Computed values

| Formula | Case | Theory | Remark | Result |
|---|---|---|---|---|
| m-HfO2 | H-vacancy pair (H_i–V_O), at the O site with 3 Hf neighbors (average distance 2.08 Å), spin moment 1 μB in the +2 charge state and 0 μB in the +1 charge state, with the +1 charge state in a metastable structure | HISS | one charge is never the lowest (negative U); the pair isn't bound at some charges; such values missed their lab check | emission FWHM at 0 K for electron capture in charge state +2 0.48 eV |
| w-AlN | Al-site Na (NaAl), overall spin moment 3 μB when the defect charge is +1, 2 μB when it is 0 | HISS | the spin is unsure; such values missed their lab check | emission FWHM at 0 K for electron capture in charge state +1 0.55 eV |